Calculated properties

YAgTe₂ [R3̄m, no. 166]
functional: r2SCAN+rVV10
atomic volume: 36.7 Å³/atom

Tm₂CoIn₈ [P4/mmm, no. 123]
functional: r2SCAN meta-GGA
atomic volume: 22.4 Å³/atom

Au₇In₂Ga₂ [C2/m, no. 12]
functional: r2SCAN meta-GGA
atomic volume: 20.0 Å³/atom

Sr₃Mg₈Zn [R3m, no. 160]
functional: r2SCAN meta-GGA
atomic volume: 29.1 Å³/atom

K₂MnHfSe₄ [P2/m, no. 10]
functional: r2SCAN+rVV10
atomic volume: 25.4 Å³/atom

TaRuB [Pbam, no. 55]
functional: r2SCAN meta-GGA
atomic volume: 12.1 Å³/atom

Ni3Rh3Pt [R-3]
functional: r2SCAN meta-GGA
atomic volume: 12.8 Å³/atom

Cu3Ag [Pmmn]
functional: r2SCAN meta-GGA
atomic volume: 13.0 Å³/atom